When Sr2PtH4 (I4/mmm) (-2% biaxial strain parallel to (001)) is calculated with LDA+SOC, the volume is 13 Å³/atom.
When W2IrRu (P4/mmm) is calculated with optB88-vdW, the volume is 15 Å³/atom.
We ran PET-OMat-S (machine-learned potential) on NiCu2Sn4 (C2/m) (+2% [001] uniaxial strain) and found that its volume is 20 Å³/atom.
We ran HSE06 on Al4PAs2Sb (I-42m) and found that its volume is 24 Å³/atom.
When RaNaSF (P4/nmm) is calculated with PET-MAD-S 1.6 (machine-learned potential), the volume is 24 Å³/atom.
When Cs6OTe2 (P-3m1) is calculated with r2SCAN+D3(BJ), the volume is 42 Å³/atom.
We ran PET-OMAD-S (machine-learned potential) on SrPtP (P63/mmc) and found that its volume is 21 Å³/atom.
When Ba2Ga3Si (P-6m2) is calculated with PBEsol, the volume is 27 Å³/atom.
We ran PET-OMat-S (machine-learned potential) on Mg6AgGa2 (P-62m) and found that its volume is 20 Å³/atom.
When Ti4NiZn (P4/mmm) is calculated with vdW-DF3-opt2, the volume is 15 Å³/atom.
We ran HSE06 on AgHfNbO5 (C2/c) and found that its volume is 16 Å³/atom.
When Sr2HgO2Br2 (C2/m) is calculated with PBEsol, the volume is 23 Å³/atom.
We ran MS2 on SrRuIrSi2 (I-4m2) and found that its volume is 18 Å³/atom.
We ran SCAN+rVV10 on ordered In0.2Al0.8N (R-3m) (P = 12 GPa) and found that its volume is 9 Å³/atom.
When RbCaIrH6 (F-43m) is calculated with r2SCAN, the volume is 13 Å³/atom.
We ran vdW-DF3-opt2 on Co2TiSi2 (I4/mmm) and found that its volume is 13 Å³/atom.
We ran MACE-MPA-0 (machine-learned potential) on ordered PbS0.25Se0.25Te0.5 (R3m) and found that its volume is 34 Å³/atom.
We ran vdW-DF3-opt2 on CaAg2Te2 (P-3m1) and found that its volume is 27 Å³/atom.
We ran LDA on Pt5Al3 (Cmmm) and found that its volume is 14 Å³/atom.
We ran TM on In2GaBP3Sb (Amm2) (remark: doubtful: the cell isn't fully relaxed) and found that its volume is 22 Å³/atom.
When CsGaAsH (P3m1) is calculated with PET-MAD-S 1.6 (machine-learned potential), the volume is 24 Å³/atom.
When KTlTeSe4 (Cm) (+2.4% biaxial strain parallel to (001)) is calculated with PET-OMat-S (machine-learned potential), the volume is 32 Å³/atom.
We ran PBEsol on BaPd5 (P6/mmm) and found that its volume is 19 Å³/atom.
We ran PBEsol on ZrGaSe (P4/nmm) and found that its volume is 19 Å³/atom.